When the etch step (*Si)GeH2Cl + HF(g) → *SiH + GeH2ClF(g) (HF breaking the last Ge-Si back bond) on slab of Si(111) whose top-layer atoms are each capped with one H (1.15 nm² supercell) is calculated with HSE06-D3(BJ)//r2SCAN+rVV10 (remark: not checked against measurements), the ΔE_ads prior to reaction (< 0 when bound) is -0.29 eV, the reaction energy from separated reactants to separated products is 0.22 eV, the energy of reaction from infinitely separated reactants to surface-bound products prior to desorption is -0.03 eV and the energy required to desorb the volatile reaction product is 0.25 eV.
When the etch step (*O)SiF3 + HF(g) → *OH + SiF4(g) (HF breaking the last Si-O back bond, with a neighbouring group of the surface as the proton's relay; once the site has reacted with 2 HF) on α-cristobalite SiO2(101) with 4.9 single silanols per nm² (1.63 nm² cell) is calculated with rev-vdW-DF2//r2SCAN+rVV10 (remark: not checked against measurements), the ΔE_ads before reaction (negative if bound) is -0.67 eV, the reaction energy from the separated reactants to the separated products is -0.18 eV, the E_rxn at the best site found, isolated reactants to isolated products is -0.22 eV, the energy change from the separated reactants to the products as adsorbed, desorption not included is -0.45 eV and the energy of the desorbed gaseous product relative to its adsorbed state is 0.26 eV.